Computed values

[DFT (r2SCAN)] vacant O site near the boundary between non-crystalline La2O3 and non-crystalline HfO2, 3.2 Å from interface 2 in a-HfO2, coordinated by 3 Hf (remark: one site in one model; the glass itself may hold the carrier; the same calculation in HSE06 missed its lab check): transition level above valence band of amorphous La2O3 (0/-1) = 3.35 eV, transition level above valence band of amorphous La2O3 (-1/-2) = 3.62 eV